First-principles data

formula  symmetry  case  theory  remark  result
gas-phase dissociative ionization e⁻ + WCl5(OSiMe3) → WCl5⁺ + OSiMe3 + 2 e⁻  -  -  ωB97M-V//ωB97X-D3(BJ)  not checked against measurements  0 K thermochemical threshold energy 12.18 eV
HfN  Fm-3m  indium on the hafnium site  r2SCAN  not checked against measurements  dissolution energy of In with elemental bulk In and Hf as reference states 5.08 eV
wurtzite GaN with Ca on 33.3% of the cation sites and Nb on 16.7% of the cation sites  -  stress-free, one quasi-random Ga24Ca16Nb8N48 cell, lowest unconstrained path found for polarization reversal in 48 formula units  HSE06 on r²SCAN+rVV10 geometries  not checked against measurements  activation barrier for ferroelectric switching 25.5 meV per formula unit
MoCl5* → MoCl4* + Cl* on Si-terminated tetragonal MoSi2(112) with 6.5 Cl/nm² preadsorbed  -  1.24 nm² cell  r²SCAN+rVV10//rev-vdW-DF2  the same calculation in rev-vdW-DF2 missed its lab check on clean surfaces' barriers; the surface itself rearranges; the layer rearranges into a higher form than its reference, and a lower one may exist; an adsorbed state may be short-lived; the barrier may be far too high, as the path may not begin at the reactant's lowest pose; the saddle has no imaginary mode on a rigid slab; may include a further rebuilding of the surface; the saddle is mainly another motion than the bond's breaking; further bonds break past the saddle  barrier height from the adsorbed reactant to the transition state 1.98 eV
alpha-GeSe  Pnma  Cd on Ge's site  r²SCAN+rVV10  -  Q_Bader(Cd), q = 0 0.81 e; Q_Bader(Cd), q = -1 0.62 e; Q_Bader(Cd), q = -2 0.47 e
GaP  -  complex formed by magnesium on the gallium site and an interstitial hydrogen atom, charge -1, spin 1/2, about Cs symmetry, nucleus: P with 1 H at 1.55 Å, 3 Ga at 2.34 to 2.49 Å and 1 Mg at 2.49 Å, 2.49 Å from the atom with the most spin  r²SCAN on HSE06 geometries  this charge is never the stable one  Voronoi spin population of the atom 0.145 electrons
fragmentation of adsorbed TiCl4 into adsorbed TiCl3 and one chlorine adatom on the Si-terminated (111) face of C54 TiSi2 precovered with iodine at an areal density of 5.9 atoms/nm²  -  1.36 nm² cell  optB88-vdW//rev-vdW-DF2  the same calculation in rev-vdW-DF2 missed its lab check on clean surfaces' barriers; the layer has a lower arrangement that the search missed; only an estimate, as no saddle converged; it binds differently on the clean surface  ΔEa,app (covered − clean), with gas-phase reference states 0.49 eV
α-Al2O3(0001), hydroxylated, 15.3 bridging OH groups/nm²  -  reaction O-H* + AlMe3 → O-AlMe2* + CH4 (first ligand exchange), 1.37 nm² cell  ωB97M-V//r²SCAN+rVV10  not checked against measurements  E_rxn at the most stable site found (separated products vs. separated reactants) -2.63 eV
a-InGaZnO (In:Ga:Zn = 1:3:6)  -  O atom (bonded to 1 In and 3 Zn; 2.59 Å from the defect) at an O vacancy holding one H (charge -1; as H on metal; the missing O was bonded to 1 Ga and 3 Zn; nearest metals Zn at 1.7 Å, Ga at 1.8 Å, Zn at 2.1 Å, Zn at 2.1 Å and Ga at 3.4 Å)  HSE06 on r²SCAN geometries  such values missed their lab check; a learned potential made the glass; it may ionize in a larger cell; metals trap two of the electrons, and in HSE06 such forms are almost never as stable as charge +1  C_Q(¹⁷O) 3.11 MHz
Ti2CN  I41/amd  migration of the In_Ti–V_Ti pair, an ordered alloy  r2SCAN  this method missed its lab check; diffusion in real samples may be far faster  diffusion activation energy at the equilibrium vacancy concentration, bulk Ti reference 9.77 eV
a 5-atom Sb cluster on bare TiC(100)  -  unreacted with the surface  RPBE  the same calculation in r2SCAN+rVV10 missed its lab check  ΔE(upright or heaped − flat-lying) 0.91 eV
a-InGaZnO (In:Ga:Zn = 5:1:3)  -  In atom (bonded to 6 O; 3.98 Å from the defect) at interstitial H (charge -1; as H on metal; nearest metals Zn at 1.7 Å, In at 1.9 Å, In at 2.7 Å, In at 3.3 Å and Ga at 3.3 Å)  LAK on r²SCAN geometries  such values missed their lab check, which had only other elements; a learned potential made the glass; usually not the lowest form at this charge  C_Q(¹¹⁵In) 91 MHz
Nb2N  P-31m  chlorine interstitial migration, at rest Cl takes a site of N and pushes that atom out  PBEsol on rescaled r²SCAN geometries  not checked against measurements; the lowest interstitial has a host atom off its site, which may take a high barrier to reach; in the undisturbed crystal it would dissolve less, bind to vacancies more strongly and perhaps move faster; the small cell strains the saddle, raising its energy; reaching this path from the most stable site may cost more  Em in the (001) plane (w/o ZPE) 1.26 eV; Em in the (001) plane (incl. r2SCAN ZPE) 1.24 eV
ZrSSe stacked AbC BaC on a HfSe2 layer, its Se side down and S side up (Se-Zr-S)  -  sites lettered from the bottom, anions in capitals, strained to a common lattice  HSE06-D3(BJ) on r²SCAN+rVV10 geometries  not checked against measurements  electrostatic potential of the top vacuum region relative to the bottom one -14.2 mV
β-Si3N4(0001) with NH2 and NH coverages of 6.0 and 6.0 nm⁻²  -  band of the wag of NH2 bonded to Hf (mixed with the torsion of NH2 bonded to Hf; 3 modes per cell) at the reacting site after the step N-HfCl(NH2)2* + NH3 → N-Hf(NH2)3* + HCl (earlier: HfCl4 binds at N-H and loses Cl as HCl, then NH3 replaces the grafted group's Cl with NH2, releasing HCl (twice)), 1.5 nm² cell  PBEsol  not checked against measurements; the product may have lower forms; less sure, as it couples to atoms that were held  IR band intensity per simulation cell (electric field along the surface normal) 24 km/mol
amorphous ternary oxide containing indium and gallium in a mole ratio of 1 to 5  -  O atom (bonded to 3 Ga; 3.68 Å from the defect) at an O vacancy (charge +2; the missing O was bonded to 1 In and 2 Ga; nearest metals Ga at 2.2 Å, Ga at 2.4 Å, Ga at 2.8 Å, Ga at 2.8 Å and In at 2.9 Å)  HSE06 on r²SCAN geometries  such values missed their lab check; a learned potential made the glass  C_Q(¹⁷O) 5.28 MHz
bimolecular gas-phase exchange TiBr4 + In(CH3)3 → Ti(CH3)Br3 + In(CH3)2Br  -  -  transition-state theory with Eckart tunneling on r²SCAN-D4//ωB97X-D3(BJ)  not checked against measurements; part of the path wasn't followed, so the barrier may be higher  decadic logarithm of the reaction rate constant in cm³ per molecule per second at 100 °C in the high-pressure limit -16.8; decadic logarithm of the reaction rate constant in cm³ per molecule per second at 200 °C in the high-pressure limit -16.5; decadic logarithm of the reaction rate constant in cm³ per molecule per second at 300 °C in the high-pressure limit -16.3; decadic logarithm of the reaction rate constant in cm³ per molecule per second at 400 °C in the high-pressure limit -16.1
amorphous InGaZnO4 of low density (5.24 g/cm³)  -  H atom (neighbours Zn at 1.62 Å (which has 2 O), Zn at 1.69 Å (3 O); nearest O at 2.60 and 2.69 Å) at an O vacancy with one H 2.4 Å away (charge -1; as H on metal; the missing O was bonded to 1 Ga and 2 Zn; the metals nearest to the vacant site are Zn at 1.5 Å, Ga at 1.6 Å, Zn at 1.6 Å, Zn at 3.5 Å and Ga at 3.6 Å)  r2SCAN  such values missed their lab check, which had only other elements; a learned potential made the glass; metals trap two of the electrons, and in HSE06 such forms are almost never as stable as charge +1  C_Q (e²qQ/h) of ²H 0.079 MHz; quadrupolar asymmetry parameter ηQ 0.18
MoP  P-6m2  zinc on the phosphorus site  PBEsol on r²SCAN geometries  not checked against measurements  dissolution energy of Zn with elemental bulk Zn and P as reference states 2.24 eV
CH3OH* → CH2OH* + H* on Rh(111) precovered with 1.3 hfac nm⁻²  -  1.57 nm² cell, hfac: hexafluoroacetylacetonate  optB88-vdW//rev-vdW-DF2  the same calculation in rev-vdW-DF2 missed its lab check on clean surfaces' barriers  barrier height from the adsorbed reactant to the transition state 0.89 eV; activation energy of the reverse reaction from the separately adsorbed products 0.75 eV
bare (0001)-oriented cobalt surface  -  surface Co atom (bonded to 9 Co, and to Si of the adsorbate; level with the adsorbate-free surface's top heavy atom) beside reacted SiMe3(NHSiMe3) (split into C5H16NSi2 (on Co) and CH3 (on Co)), coverage 0.68 per nm²  r²SCAN ΔSCF on r²SCAN+rVV10 geometries  its lab check passed, but had no case like this; other products may be lower; about the mean of a spin-split line  Co 2p3/2 chemical shift referenced to the substrate's own Co 2p3/2 line -0.04 eV; Co 2p3/2 core-level shift excluding final-state screening, relative to the same line of the substrate -0.15 eV; final-state contribution to the Co 2p3/2 core-level shift relative to the substrate peak 0.11 eV
fluorinated monoclinic HfO2(-111) surface with 18.3 F atoms per nm²  -  one impact of a neutral 75 eV Ar atom, incident along the normal, aimed at a point 0.1 Å from the highest atom, which is F, on a line that passes 0.08 Å from F 1.8 Å above the top and 0.69 Å from Hf at the top, slab at 0 K, at the moment of the greatest force on the projectile  r²SCAN+rVV10 on r²SCAN geometries  not checked against measurements; one trajectory, not a mean  E_pot relative to the resting slab plus the isolated projectile 32.31 eV
α-cristobalite SiO2(101) with a single-silanol density of 4.9 nm⁻²  -  reaction O-H* + ZrCp(NMe2)3 → O-Zr(NMe2)3* + CpH (first ligand exchange), 1.63 nm² cell  r²SCAN+rVV10  -  E_HOMO (slab, vs. vacuum, before reaction) -8.31 eV; energy of the slab's lowest unoccupied state relative to the vacuum level before reaction -1.60 eV; Δμz per cell at the TS relative to the surface before reaction (z along the outward normal) 0.50 e Å; Hirshfeld charge on the reacting H atom in the transition state 0.07 e
c-In2O3  -  complex formed by germanium on the indium site and magnesium on the indium site, charge +1, spin 1/2, on the In site with 6 O at a mean 2.18 Å and the In site with 6 O at a mean 2.19 Å, about C1 symmetry, nucleus: In with 5 O at 2.09 to 2.19 Å, 2.6 Å from the atom with the most spin  r²SCAN on HSE06 geometries  a lower, rearranged state exists; the isotropic part lacks core polarization  A_iso(¹¹⁵In) -182 MHz; anisotropic ¹¹⁵In hyperfine interaction constant b (A∥ = a + 2b) 1.01 MHz